Computed values

DFT-HSE06 predicts that the Mn_{Ga}–F_{N} pair in wurtzite gallium(III) nitride [No. 186] (charge +2, spin 2, about Cs symmetry, nucleus: Ga with 4 N at 1.94 to 1.98 Å, 3.14 Å from the atom with the most spin, mean of 2 alike) (remark: the isotropic part lacks core polarization) has a ⁶⁹Ga isotropic hyperfine coupling of 16.1 MHz and a b(⁶⁹Ga) (axial hf term, A∥ = a + 2b) of 1.19 MHz.